r2SCAN with HSE06 band edges run on Ba4PtTi2O10 in Cmce, orthorhombic, K atom occupying a Ba lattice site, 8f (0, 0.23, 0.1) (remark: further charges may be stable) finished: no-phonon line energy for electron trapping by the defect in charge state 0 = 2.95 eV, lattice relaxation energy for electron capture by the 0 charge state = 0.77 eV, mean phonon energy ħω for electron capture at q = 0 = 69 meV, Huang–Rhys factor (lower bound) for electron capture in the 0 charge state = 11.1, classical electron capture barrier ΔEb (initial charge 0) = 1.56 eV, luminescence peak if a centre of charge 0 captures an electron radiatively = 2.18 eV